When NaLi2IrH6 (space group P-3m1) is calculated with LDA, the Voigt–Reuss–Hill shear modulus is 15.58 GPa, the Hill-averaged Young's modulus is 39.40 GPa, the elastic stiffness c11 is 68.03 GPa, the elastic stiffness c12 is 11.85 GPa and the elastic stiffness c13 is 0.77 GPa.